Relaxed structures from a DFT study of a free-standing 1.19 nm thick (111) film of Au (Fm-3m); 5 atomic layers, with 6.8 O atoms/nm² adsorbed in an ordered layer on the top face

They can include metastable forms, forms that only their symmetry keeps from distorting, and reference structures, such as a clean host or a free molecule. Many lattices were held, and may come from another functional.

A film (10 Au and 1 O atoms), relaxed in PBEsol:
11
Lattice="4.3776 2.5274 0 -1.4592 2.5274 0 0 0 24.5" pbc="T T F"
Au 0.023 3.382 7.604
Au 2.945 3.384 7.6
Au 0.005 0.025 9.949
Au 1.465 2.555 9.934
Au -0.019 1.736 12.274
Au 2.884 1.729 12.251
Au 1.456 0.937 14.602
Au 2.865 3.433 14.561
Au 0.079 0.156 16.826
Au 1.283 2.538 17.093
O 2.999 1.846 18.041

A film (10 Au and 1 O atoms), relaxed in PBEsol:
11
Lattice="4.3776 2.5274 0 -1.4592 2.5274 0 0 0 24.5" pbc="T T F"
Au 1.49 0.871 7.531
Au 2.946 3.398 7.531
Au 1.451 2.545 9.876
Au 4.367 2.544 9.87
Au -0.088 1.667 12.191
Au 2.838 1.671 12.193
Au 1.35 0.819 14.509
Au 2.746 3.317 14.536
Au 4.296 2.544 16.746
Au 1.732 2.752 17.479
O 1.367 0.855 18.105

A film (10 Au and 1 O atoms), relaxed in r2SCAN:
11
Lattice="4.3776 2.5274 0 -1.4592 2.5274 0 0 0 24.5" pbc="T T F"
Au 0.01 3.375 7.39
Au 2.926 3.373 7.378
Au 1.458 2.526 9.789
Au 2.91 5.049 9.794
Au -0.019 1.674 12.154
Au 1.439 4.2 12.165
Au 0.026 3.384 14.535
Au 2.876 3.344 14.563
Au -1.296 2.621 16.777
Au 1.238 2.399 17.618
O 1.621 4.305 18.188

A film (10 Au and 1 O atoms), relaxed in r2SCAN:
11
Lattice="4.3776 2.5274 0 -1.4592 2.5274 0 0 0 24.5" pbc="T T F"
Au -0.147 3.285 7.463
Au 2.767 3.282 7.455
Au 1.3 2.435 9.871
Au 2.754 4.959 9.855
Au -0.186 1.577 12.215
Au 1.284 4.111 12.237
Au 2.682 3.233 14.634
Au -0.188 3.261 14.59
Au 2.79 4.98 16.884
Au 1.717 2.675 17.748
O -0.127 3.296 18.304
